Computed values

- Cs2UI6 (space group Fm-3m, cubic): GGA-PBEsol volume 45.0 Å^3/atom